Computed values

transition-state theory on optB88-vdW//r2SCAN+rVV10 gives the reaction WF6 → WF5* + F* at a full inhibitor layer of acetic acid (bound by AcOH + NH2* → C2H3O2* + NH3; 4.3 per nm²), less one molecule per cell, on amorphous Si3N4 with 4.3 NH2 and 4.3 NH per nm² (1.16 nm² cell, gas at 10 Pa) (remark: not checked against measurements; its edge-sharing tetrahedra may be unusually reactive; one patch of a glass that a learned potential made; the slab has a lower form; with estimated vibrations) an Arrhenius activation energy of the reaction from the adsorbed state at 400 °C of 0.73 eV, a log10[k(400 °C)/s⁻¹] for the adsorbed precursor state reacting of 7.3, a log10 of the reverse rate constant in s⁻¹ at 400 °C of 4.2 and a log10 of the forward rate per site in s⁻¹ at 400 °C, ignoring the reverse reaction of -0.7.
transition-state theory on rev-vdW-DF2//r2SCAN+rVV10 predicts that the reaction Ru(dmbd)(CO)3 → Ru(dmbd)(CO)2* + CO* (Ru(dmbd)(CO)3 = tricarbonyl(2,3-dimethylbutadiene)ruthenium) at a full inhibitor layer of butylphosphonic acid (bound by BuPO3H2 → PC4H10O3* + ½ H2; 5.7 per nm²) on clean Ru(0001) (1.57 nm² surface unit cell, gas-phase pressure of 10 Pa) (remark: not checked against measurements; a surface atom is drawn up, over an unknown barrier; from a constrained structure, not a true saddle; includes a rearrangement of the surface; other bonds change too; the reference layer relaxed to a lower form; the top may be a constrained point on the way into the layer; with estimated vibrations) has an Arrhenius activation energy of the reaction from the adsorbed state at 250 °C of 5.99 eV, a log10[k(250 °C)/s⁻¹] for the adsorbed precursor state reacting of -45.9 and a log10 of the reactive uptake coefficient at 250 °C of -60.2.
transition-state theory on rev-vdW-DF2//r2SCAN+rVV10 predicts that the reaction Ru(tmm)(CO)3 → Ru(tmm)(CO)2* + CO* (Ru(tmm)(CO)3 = tricarbonyl(trimethylenemethane)ruthenium) at a full inhibitor layer of pivalic acid (bound by tBuCOOH → C5H9O2* + ½ H2; 3.9 per nm²), less one molecule per cell, on TiN (100), bare (1.78 nm² surface unit cell, gas-phase pressure of 10 Pa) (remark: not checked against measurements; from a constrained structure, not a true saddle; with estimated vibrations) has an Arrhenius activation energy of the reaction from the adsorbed state at 250 °C of 2.59 eV, a log10[k(250 °C)/s⁻¹] for the adsorbed precursor state reacting of -13.6, a log10 of the reverse rate constant in s⁻¹ at 250 °C of 9.4 and a log10 of the forward rate per site in s⁻¹ at 250 °C, ignoring the reverse reaction of -25.0.
transition-state theory on ωB97M-V//r2SCAN+rVV10 gives the reaction O-H* + Hf(NMe2)4 → O-Hf(NMe2)3* + HNMe2 (Hf(NMe2)4 = tetrakis(dimethylamido)hafnium) at a full inhibitor layer of 1,3-diisopropylimidazol-2-ylidene (bound by IiPr + H* → C9H17N2*; 0.7 per nm²) on a-SiO2 (4.1 OH/nm²) (1.45 nm² surface unit cell, gas-phase pressure of 10 Pa) (remark: not checked against measurements; from a constrained structure, not a true saddle; one patch of a glass that a learned potential made; the slab has a lower form; with estimated vibrations) an Arrhenius activation energy of the reaction from the adsorbed state at 250 °C of 0.41 eV, a log10[k(250 °C)/s⁻¹] for the adsorbed precursor state reacting of 9.1, a log10 of the reverse rate constant in s⁻¹ at 250 °C of 1.3 and a log10 of the reactive uptake coefficient at 250 °C of -0.1.
transition-state theory on r2SCAN+rVV10 predicts that the reaction Ru(chd)(CO)3 → Ru(chd)(CO)2* + CO (Ru(chd)(CO)3 = tricarbonyl(1,3-cyclohexadiene)ruthenium) on Si(100)-2×1:H, with a single H on every dimer atom (1.18 nm² surface unit cell, gas-phase pressure of 10 Pa) (remark: this method missed its lab check on sticking probabilities) has an Arrhenius activation energy of the reaction from the adsorbed state at 250 °C of 1.50 eV, a log10 of the pre-exponential factor for the reaction from the adsorbed state in s⁻¹ at 250 °C of 13.7, a log10[k(250 °C)/s⁻¹] for the adsorbed precursor state reacting of -0.8, a log10 of the reverse rate constant in s⁻¹ at 250 °C of 4.8 and a log10 of the reactive uptake coefficient at 250 °C of -15.0.
transition-state theory on optB88-vdW//r2SCAN+rVV10 gives the reaction [C6H6N]* + Hf(NMe2)4 → NMe2* + [C6H6N]Hf(NMe2)3 (Hf(NMe2)4 = tetrakis(dimethylamido)hafnium) at a full inhibitor layer of aniline (bound by aniline + OH* → C6H6N* + H2O; 3.6 per nm²), less one molecule per cell, on wurtzite CoO(0001) with 5.7 bridging OH per nm² (a model of cobalt's native oxide) (1.40 nm² cell, gas at 10 Pa) (remark: not checked against measurements; a higher saddle may lie on the way; from a constrained structure, not a true saddle; the products lie above the transition state; the top may be a constrained point on the way into the layer; this method nearly closes the oxide's gap; with estimated vibrations) an Arrhenius activation energy of the reaction from the adsorbed state at 250 °C of 0.67 eV, a log10[k(250 °C)/s⁻¹] for the adsorbed precursor state reacting of 5.6 and a log10 of the reactive uptake coefficient at 250 °C of -3.9.
transition-state theory on rev-vdW-DF2//r2SCAN+rVV10 predicts that the reaction Mo(MeCp)(CO)2(NO) → Mo(MeCp)(CO)(NO)* + CO* (Mo(MeCp)(CO)2(NO) = dicarbonyl(methylcyclopentadienyl)(nitrosyl)molybdenum) at a full inhibitor layer of (dimethylamino)trimethylsilane (bound by SiMe3(NMe2) → SiC5H14N* + ½ H2; 2.0 per nm²) on clean W(110) (1.48 nm² surface unit cell, gas-phase pressure of 10 Pa) (remark: not checked against measurements; from a constrained structure, not a true saddle; the inhibitors move aside, over an unknown barrier; the top may be a constrained point on the way into the layer; with estimated vibrations) has an Arrhenius activation energy of the reaction from the adsorbed state at 250 °C of 0.75 eV, a log10[k(250 °C)/s⁻¹] for the adsorbed precursor state reacting of 4.8 and a log10 of the reactive uptake coefficient at 250 °C of -9.2.
transition-state theory on ωB97M-V//r2SCAN+rVV10 gives the reaction O-H* + MoO2Cl2 → O-MoO2Cl* + HCl at a full inhibitor layer of (dimethylamino)trimethylsilane (bound by SiMe3(NMe2) + H* → SiC3H9* + C2H7N; 2.7 per nm²), less one molecule per cell, on amorphous WO3 with 4.1 × 10¹⁴ OH/cm² (model of W native oxide) (1.46 nm² surface unit cell, gas-phase pressure of 10 Pa) (remark: not checked against measurements; one patch of a glass that a learned potential made; with estimated vibrations) an Arrhenius activation energy of the reaction from the adsorbed state at 400 °C of 1.64 eV, a log10[k(400 °C)/s⁻¹] for the adsorbed precursor state reacting of 0.9, a log10 of the reverse rate constant in s⁻¹ at 400 °C of 9.3 and a log10 of the reactive uptake coefficient at 400 °C of -11.2.
transition-state theory on rev-vdW-DF2//r2SCAN+rVV10 predicts that the reaction Mo(PhEt)2 → C16H19Mo* + H* (by C-H scission; Mo(PhEt)2 = bis(ethylbenzene)molybdenum) at a full inhibitor layer of butylphosphonic acid (bound by BuPO3H2 → PC4H10O3* + ½ H2; 5.9 per nm²), less one molecule per cell, on clean Mo(110) (1.54 nm² surface unit cell, gas-phase pressure of 10 Pa) (remark: not checked against measurements; a structure isn't fully relaxed; from a constrained structure, not a true saddle; the reference layer relaxed to a lower form; with estimated vibrations) has an Arrhenius activation energy of the reaction from the adsorbed state at 250 °C of 4.89 eV, a log10[k(250 °C)/s⁻¹] for the adsorbed precursor state reacting of -34.6 and a log10 of the reactive uptake coefficient at 250 °C of -49.7.
transition-state theory on ωB97M-V//r2SCAN+rVV10 gives the reaction Mo(CO)6 → Mo(CO)5* + CO at a full inhibitor layer of trichloro(propyl)silane (bound by Si(nPr)Cl3 + H* → SiC3H7Cl2* + HCl; 2.7 per nm²) on amorphous Al2O3 with 7.2 OH per nm² (1.11 nm² cell, gas at 10 Pa) (remark: not checked against measurements; a higher saddle may lie on the way; one patch of a glass that a learned potential made; the slab has a lower form; with estimated vibrations) an Arrhenius activation energy of the reaction from the adsorbed state at 250 °C of 3.50 eV, a log10[k(250 °C)/s⁻¹] for the adsorbed precursor state reacting of -21.4, a log10 of the reverse rate constant in s⁻¹ at 250 °C of 7.9 and a log10 of the reactive uptake coefficient at 250 °C of -31.2.
transition-state theory on rev-vdW-DF2//r2SCAN+rVV10 gives the reaction benzotriazole → C6H4N3* + H* (by N-H scission) on clean Cu(111) (0.88 nm² surface unit cell, gas-phase pressure of 10 Pa) (remark: this method missed its lab check on sticking probabilities) an Arrhenius activation energy of the reaction from the adsorbed state at 250 °C of 0.63 eV, a log10[k(250 °C)/s⁻¹] for the adsorbed precursor state reacting of 7.0, a log10 of the reverse rate constant in s⁻¹ at 250 °C of 4.8 and a log10 of the reactive uptake coefficient at 250 °C of -3.7.
transition-state theory on r2SCAN+rVV10 gives the reaction O-H* + HfCl4 → O-HfCl3* + HCl at a full inhibitor layer of butanethiol (bound by BuSH + OH* → C4H9S* + H2O; 3.3 per nm²), less one molecule per cell, on a-HfO2 (6.7 OH/nm²) (1.19 nm² surface unit cell, gas-phase pressure of 10 Pa) (remark: not checked against measurements; an unconfirmed saddle; one patch of a glass that a learned potential made; with estimated vibrations) an Arrhenius activation energy of the reaction from the adsorbed state at 250 °C of 0.85 eV, a log10 of the pre-exponential factor for the reaction from the adsorbed state in s⁻¹ at 250 °C of 13.1, a log10[k(250 °C)/s⁻¹] for the adsorbed precursor state reacting of 4.9, a log10 of the reverse rate constant in s⁻¹ at 250 °C of 9.0 and a log10 of the reactive uptake coefficient at 250 °C of 0.0.
transition-state theory on HSE06-D3(BJ)//r2SCAN+rVV10 gives the reaction O-H* + Hf(NMe2)4 → O-Hf(NMe2)3* + HNMe2 (Hf(NMe2)4 = tetrakis(dimethylamido)hafnium) at a full inhibitor layer of (dimethylamino)trimethylsilane (bound by SiMe3(NMe2) + H* → SiC3H9* + C2H7N; 3.4 per nm²), less one molecule per cell, on amorphous TiO2 with 4.1 OH per nm² (1.46 nm² cell, gas at 10 Pa) (remark: not checked against measurements; one patch of a glass that a learned potential made; with estimated vibrations) an Arrhenius activation energy of the reaction from the adsorbed state at 250 °C of 0.02 eV, a log10[k(250 °C)/s⁻¹] for the adsorbed precursor state reacting of 8.9, a log10 of the reverse rate constant in s⁻¹ at 250 °C of 3.1 and a log10 of the reactive uptake coefficient at 250 °C of -2.0.
transition-state theory on optB88-vdW//r2SCAN+rVV10 predicts that the reaction O-H* + Mo(NtBu)2(NMe2)2 → O-Mo(NtBu)2(NMe2)* + HNMe2 (Mo(NtBu)2(NMe2)2 = bis(tert-butylimido)bis(dimethylamido)molybdenum) on hydroxylated monoclinic ZrO2(-111) with 4.5 bridging OH nm⁻² (1.33 nm² surface unit cell, gas-phase pressure of 10 Pa) (remark: r2SCAN+rVV10 missed its lab check on sticking probabilities; a lower path may exist; includes a rearrangement of the surface) has an Arrhenius activation energy of the reaction from the adsorbed state at 250 °C of 0.49 eV and a log10[k(250 °C)/s⁻¹] for the adsorbed precursor state reacting of 8.4.